DFT results

DD-RSH-CAM predicts that KHCl2 (C2/c) has a calculated band gap of 9.30 eV. SCAN gives NbPt3 (Pm-3m) a density of states within about 0.2 eV of the Fermi level of 1.246 states/eV per atom and a mean Fermi velocity of 2.627 10⁵ m/s.